Simulation summary

tetragonal NiAgCu₂Al₂(110) slab [P4mm, No. 99], slab thickness = 6.4 Å by SevenNet-0 (machine-learned potential) => surface energy 1.11 J/m2
stishovite (silicon(IV) oxide) [P4₂/mnm, No. 136], (001)-oriented surface, slab thickness = 4.0 Å by CHGNet 0.3.0 (machine-learned potential) => surface energy 2.41 J/m2; vs measured: SiO2 (phase not stated): mean surface energy 0.3 J/m²
cubic barium dichloride(110) slab, slab thickness = 7.7 Å by DFT (r2SCAN) (remark: doubtful: it includes the strain energy of another functional's geometry) => surface energy 0.32 J/m2
hexagonal ordered Hf₀.₅Zr₀.₅(11-20) slab [P-6m2, No. 187], slab thickness = 6.3 Å by DFT (r2SCAN) => surface energy 1.89 J/m2
face-centered cubic gold(111) slab, slab thickness = 12.0 Å by MACE-MPA-0 (machine-learned potential) => surface energy 0.69 J/m2; vs measured: Au (fcc, Fm-3m): mean surface energy 1.4 J/m²
YScInN3 [C2/m], (100) surface, 9.8 Å film by DFT (PBEsol) => surface energy 2.32 J/m2
rock-salt ScN [Fm-3m], (001) surface, 20.3 Å film by PET-OMat-S (machine-learned potential) => surface energy 1.16 J/m2
orthorhombic ordered PdGe₀.₅Si₀.₅(100) slab [Pmn2₁, No. 31], slab thickness = 5.2 Å by DFT (PBE) (remark: doubtful: it includes the strain energy of another functional's geometry) => surface energy 1.27 J/m2
orthorhombic CoPdGe₂(100) slab [Pmn2₁, No. 31], slab thickness = 5.1 Å by PET-OMat-S (machine-learned potential) => surface energy 1.19 J/m2
θ-aluminum(III) oxide(001) slab, slab thickness = 5.5 Å by PET-OMat-S (machine-learned potential) => surface energy 0.94 J/m2; vs measured: Al2O3 (phase not stated): mean surface energy 0.905 J/m² (face)
gamma′-TiCo₃(111) slab, slab thickness = 4.1 Å by DFT (r2SCAN) (remark: doubtful: it includes the strain energy of another functional's geometry) => surface energy 2.43 J/m2
tetragonal chromium disilicide (CrSi₂) [I4/mmm, No. 139], (110)-oriented surface, slab thickness = 13.1 Å by SevenNet-0 (machine-learned potential) => surface energy 1.61 J/m2
rhombohedral B₂NP(11-20) slab [R3m, No. 160], slab thickness = 7.3 Å by LAK (remark: doubtful: it includes the strain energy of another functional's geometry) => surface energy 0.52 J/m2
TaNbP4 [Cm], (010) surface, 6.6 Å film by PET-OMat-S (machine-learned potential) => surface energy 1.67 J/m2
PbFCl-type SrFCl(100) slab, slab thickness = 8.3 Å by r2SCAN+D3(BJ)-ATM+SOC (remark: doubtful: it includes the strain energy of another functional's geometry) => surface energy 0.62 J/m2
tetragonal NbW₄(110) slab [I4/mmm, No. 139], slab thickness = 6.7 Å by DFT (PBEsol) => surface energy 3.49 J/m2
monoclinic Si₂GeN₄(010) slab [P2₁/m, No. 11], slab thickness = 5.9 Å by MACE-MPA-0 (machine-learned potential) => surface energy 2.20 J/m2
tetragonal LaRhSi₃(100) slab [I4mm, No. 107], slab thickness = 4.3 Å by SevenNet-0 (machine-learned potential) => surface energy 1.01 J/m2
hexagonal CoAg(11-20) slab [P-6m2, No. 187], slab thickness = 8.0 Å by DFT-LDA (remark: doubtful: it includes the strain energy of another functional's geometry) => surface energy 1.58 J/m2
YSc2N3 [Immm], (001) surface, 19.5 Å film by DFT (PBEsol) => surface energy 3.03 J/m2
fluorite-type cobalt disilicide(110) slab, slab thickness = 7.5 Å by DFT (PBEsol) => surface energy 1.98 J/m2
orthorhombic platinum monosilicide(100) slab [Pnma, No. 62], slab thickness = 5.6 Å by DFT (PBE) (remark: doubtful: it includes the strain energy of another functional's geometry) => surface energy 1.50 J/m2
monoclinic FeNiB₂(010) slab [P2₁/m, No. 11], slab thickness = 6.0 Å by DFT-LDA (remark: doubtful: it includes the strain energy of another functional's geometry) => surface energy 3.56 J/m2
hexagonal Ag₂GaSn(11-20) slab [P-6m2, No. 187], slab thickness = 9.7 Å by DFT (PBEsol) (remark: doubtful: it includes the strain energy of another functional's geometry) => surface energy 0.56 J/m2
orthorhombic AlW₂(001) slab [Fmmm, No. 69], slab thickness = 6.5 Å by DFT (PBE) (remark: doubtful: it includes the strain energy of another functional's geometry) => surface energy 3.52 J/m2
rutile-type zirconium(IV) oxide(001) slab, slab thickness = 4.8 Å by rigid-ion Morse (force field) => surface energy 3.09 J/m2; vs measured: ZrO2 (phase not stated): mean surface energy 0.6 J/m²
monoclinic VRuO₄(010) slab [P2₁/c, No. 14], slab thickness = 4.7 Å by DFT-LDA => surface energy 1.42 J/m2
orthorhombic Ga₂AlAsSb₂(010) slab [Imm2, No. 44], slab thickness = 8.6 Å by PET-MAD-S 1.6+D3(BJ) (machine-learned potential) => surface energy 0.74 J/m2
rhombohedral TiTaC₂(11-20) slab [R-3m, No. 166], slab thickness = 7.7 Å by MACE-MPA-0 (machine-learned potential) => surface energy 3.10 J/m2
face-centered cubic metallic silver(001) slab, slab thickness = 12.2 Å by PET-MAD-S 1.6 (machine-learned potential) => surface energy 1.04 J/m2; vs measured: Ag (Fm-3m): mean surface energy 1.14 J/m²
NiWO4 [P2/c], (001) surface, 7.4 Å film by LAK (remark: doubtful: it includes the strain energy of another functional's geometry) => surface energy 1.34 J/m2
orthorhombic ordered CuHg₀.₅Zn₀.₅(110) slab [Pmmm, No. 47], slab thickness = 6.4 Å by PW91 (remark: doubtful: it includes the strain energy of another functional's geometry) => surface energy 0.77 J/m2